At the GGA-PBE level, the (001) surface of rock-salt lanthanum antimonide (9.8 Å film) shows an E_vac − EF of 3.71 eV.